Simulation summary

We ran HSE on BaRuIrAs2 (space group I-4m2) and found that its formation enthalpy is -0.9 eV atom⁻¹.
When InB3AsPSb2 (space group P1) is calculated with PET-OMat-S (machine-learned potential), the bulk modulus B is 89 GPa.
We ran PET-OMat-S (machine-learned potential) on Pt$_{3}$Ru$_{2}$ (space group R$\bar{3}$m, No. 166) and found that its mean atomic volume is 15 Å^3/atom.
When CdLiRbF$_{6}$ (space group P312, No. 149) is calculated with vdW-DF-C09, the bulk modulus B is 29 GPa.
When SnLiCo$_{2}$ (space group Fm$\bar{3}$m, No. 225) is calculated with DFT-LDA, the formation enthalpy is -0.1 eV atom⁻¹.
We ran PET-OMat-S (machine-learned potential) on 8H-SiC (space group P63mc) (+0.5% biaxial strain in the (0001) plane) and found that its strain energy is 0.920 meV atom⁻¹ and its average in-plane stress (tensile positive) is 2.783 GPa.
We ran r²SCAN on Ga$_{2}$Au$_{2}$Ba (space group I4/mmm, No. 139) and found that its mean atomic volume is 23 Å^3/atom.
When SnCuLu (space group P6$_{3}$/mmc, No. 194) is calculated with r²SCAN, the mean atomic volume is 21 Å^3/atom.
When ordered W$_{0.8}$Mo$_{0.2}$ (space group Fmmm, No. 69) (under uniaxial strain of +2.4% in the [010] direction) is calculated with r²SCAN, the a-axis lattice constant is 3.146 angstrom, the cell parameter along the b axis is 4.588 angstrom, the lattice parameter c is 22.21 angstrom, the theoretical density is 17.22 g/cm³, the nearest-neighbor distance averaged over all atoms is 2.720 angstrom and the shortest Mo–neighbor distance in the first coordination shell is 2.717 angstrom.
When Sn3Ge5 (space group R3m) is calculated with GFN1-xTB (tight binding), the mean atomic volume is 28 Å^3/atom.
When Ta$_{4}$CN (space group P$\bar{3}$m1, No. 164) is calculated with r2SCAN+SOC, the mean atomic volume is 14 Å^3/atom.
We ran rVV10 on Bi2Te3-type diindium tritelluride (under uniaxial strain of +3% in the [11$\bar{2}$0] direction) and found that its DOS within ~0.2 eV of E$_{F}$ is 0.337 states/eV per atom, its strain energy is 3.876 meV atom⁻¹ and its uniaxial stress (tension positive) is 1.250 GPa.
We ran r²SCAN on Zn5S4Se (space group I-4) and found that its lowest optical phonon frequency at Γ (imaginary shown as negative) is 90.98 1/cm, its κ$_{l}$,avg (300 K) is 23.51 W m⁻¹ K⁻¹, its phonon thermal conductivity κ$_{ph}$ in the plane normal to c at 300 K is 23.97 W m⁻¹ K⁻¹, its lattice thermal conductivity in the c direction at 300 K is 22.59 W m⁻¹ K⁻¹ and its direction-averaged lattice contribution to the thermal conductivity at 300 K with every element isotopically pure is 25.17 W m⁻¹ K⁻¹.
When Cd$_{2}$Y (space group P6/mmm, No. 191) is calculated with r²SCAN, the DOS within ~0.2 eV of E$_{F}$ is 0.660 states/eV per atom and the avg. Fermi velocity v$_{F}$ is 5.602 10⁵ m/s.
We ran r²SCAN on ordered GaP$_{0.5}$As$_{0.5}$ (space group C2/m, No. 12) (remark: without LO-TO splitting) and found that its ω$_{max}$(Γ) is 452 1/cm.
We ran GGA-PBEsol on AgCs$_{2}$Cl$_{7}$ (space group I4/mmm, No. 139) (under uniaxial strain of +2.4% in the [001] direction) and found that its strain energy is 1.723 meV atom⁻¹ and its uniaxial stress (tension positive) is 0.735 GPa.